Simulation summary

amorphous InGaZnO4 with 6.9 OH per nm², reaction O-H* + AlMe2(OiPr) → O-AlMe(OiPr)* + CH4 (first ligand exchange), 1.16 nm² cell by r²SCAN+rVV10 (remark: one patch of a glass that a learned potential made) -> pre-reaction HOMO level of the slab relative to E_vac -5.86 eV, position of the initial slab's lowest empty electronic state relative to E_vac -3.99 eV, highest occupied orbital energy E_HOMO of the reacted slab (vacuum level at zero, any gaseous product desorbed) -5.75 eV, vacuum-referenced LUMO level of the slab after the step and desorption of any gaseous product -3.94 eV
self-adatom on Ru(0001) precovered with 9.8 O atoms nm⁻², simulation cell of 1.02 nm² in the surface plane by optB88-vdW//rev-vdW-DF2 (remark: the same calculation in rev-vdW-DF2 missed its lab check on clean surfaces; the layer rearranges into a higher form than its reference, and a lower one may exist) -> ΔE_form vs. Ru(s) 1.94 eV, ΔΔE_ads vs. clean surface (positive = weaker binding) 0.68 eV
clean Ta(110) single-crystal surface, ordered monolayer of the thiol C2H6S (R-SH → RS* + ½ H2, R = ethyl) by rev-vdW-DF2 (remark: this kind of calculation missed its lab check) -> optimal packing density among 3.72, 4.35 and 5.21 (lowest energy per molecule) 3.72 molecules/nm²
freestanding anatase (I41/amd) TiO₂ (112) slab with 6 cation layers, both surfaces substituted, each with 1 × (3 O → 2 N) per 29 Å² by one-shot HSE06 on r²SCAN+rVV10 orbitals and geometries (remark: not checked against measurements; the k-mesh can miss a band edge) -> two-surface average ionization energy (IE) 7.33 eV
the intermediate in the aqueous oxidation of the Si-Ge bond of Si(GeH3)3-GeH3 (a cluster model of SiGe) by HO2⁻, 3 further explicit waters, etchant at 1 mol/L, multistep oxidation; at this point: adduct by ωB97M-V/SMD//B3LYP-D4 -> Wiberg bond order (WBO) of the silicon–germanium bond to the leaving group 0.92, IAO partial charge of the central Si 0.35 e, IAO atomic charge on the departing Ge atom 0.19 e, Si-O Wiberg bond order (new bond) 0.37
amorphous Ga2O3, O atom (bonded to 3 Ga at 1.84 to 1.97 Å), defect-free, quenched sample 3 by LAK on r²SCAN geometries (remark: such values missed their lab check; a learned potential made the glass) -> ¹⁷O quadrupolar coupling constant C_Q 5.18 MHz
single Ir adatom on clean Ge(100)-p(2×2) with buckled dimers by r²SCAN+rVV10 (remark: this method missed its lab check on barriers; a lower site may have been missed; the adatom is metastable, as it's lower once it enters or rearranges the surface; it may sink or react before it hops) -> lowest hopping diffusion barrier 0.967 eV, hopping barrier in the direction with the second-lowest diffusion barrier 1.262 eV
ZnF2(110), reaction ZnH* + F* + H2(g) → ZnH2* + HF(g) at a top Zn atom (originally bonded to 5 F), 1.65 nm² cell by r²SCAN+rVV10 (remark: not checked against measurements; a state may be metastable) -> ΔE of ligand uptake 1.51 eV